vdW-DF2 run on Pd13Si2(100) slab (space group P-1), slab thickness = 9.7 Å finished: work function = 5.17 eV
vdW-DF2 run on RhGaSe3, zinc at the gallium position in a sheet, 1/4 substitution (remark: doubtful) finished: work function = 5.61 eV
r²SCAN+SOC run on TaWMo (space group I4mm), (100) surface, 12.7 Å film finished: work function = 4.16 eV
r²SCAN+SOC run on Sr8Ag(100) slab (space group I4/mmm), slab thickness = 6.8 Å finished: work function = 2.70 eV
DFT (LDA) run on CoCuSn4(11-20) slab (space group R-3m), slab thickness = 8.8 Å finished: work function = 4.51 eV
DFT-PBEsol run on Y2InP(11-20) slab (space group R-3m), slab thickness = 5.8 Å finished: work function = 3.22 eV
DFT (LDA) run on Mg5Zr4 (space group I4/mmm), (110) surface, 13.9 Å film finished: work function = 3.86 eV
DFT-PBEsol run on Hf3IrAl3Si2 (space group P-62m), (10-10) surface, 22.7 Å film finished: work function = 3.68 eV